Calculated properties

RPBE//rev-vdW-DF2 gives CH3 on Al/Ni-terminated NiAl(110) with 5.3 preadsorbed Al(CH3) per nm² (0.94 nm² cell) (remark: the same calculation in rev-vdW-DF2 missed its lab check on clean surfaces) an adsorption energy (negative values indicate binding) of -0.92 eV and a shift in adsorption energy vs. the clean surface (positive if weaker) of 0.20 eV.